Formula & Symmetry & Case & Theory & Remark & Result \\
\hline
Ga2Al2BaO7 & P63/m, hexagonal & - & hybrid DFT (HSE06) & - & shear modulus (Hill average) 79.47 GPa; Young's modulus (Hill average) 204.5 GPa; elastic constant C11 264.9 GPa; elastic constant C12 126.8 GPa; elastic constant C13 85.17 GPa; elastic constant C33 315.0 GPa \\
Cr4GeSe8 & F-43m, cubic & - & DFT (PBEsol) & - & density of states within about 0.4 eV of the Fermi level 0.343 states/eV per atom; spin polarisation near the Fermi level 59.99 %; largest spin moment on one atom 2.715 μB \\
YLaO2Te & I4mm, tetragonal & - & MACE-MPA-0 (machine-learned potential) & without LO-TO splitting & highest zone-center phonon 433 cm⁻¹ \\
GaCo2Hf & P63/mmc, hexagonal & neutral interstitial Ga (Ga_{i}), simulation box of 32 atoms & DFT (PBEsol) & - & density of states within about 0.4 eV of the Fermi level 0.923 states/eV per atom; spin polarisation near the Fermi level -6.47 %; net spin moment of the cell 1.942 μB; largest spin moment on one atom 0.813 μB \\
TiTaW & P3m1 & (11-20) surface, 11.3 Å film & HSE12s & - & work function 4.80 eV \\
Co8V & I4/mmm, tetragonal & neutral H interstitial (H_{i}), 27-atom simulation cell, V-rich chemical potentials & MS-B86bl & doubtful: it includes the strain energy of another functional's geometry & formation energy 0.39 eV \\
CaPS3 & - & neutral P-site vacancy (VP) in a sheet, simulation box of 40 atoms & hybrid DFT (HSE06) & - & calculated widest gap near the Fermi level 1.558 eV; calculated gap between filled and empty levels 1.370 eV; net spin moment of the cell 1 μB; largest spin moment on one atom 0.192 μB \\
Pb3Zr5Te & P63/mcm, hexagonal & Ta replacing Zr (TaZr) (8-fold site), 1-in-20 replacement & PET-MAD-S 1.6 (machine-learned potential) & - & substitution energy 1.77 eV \\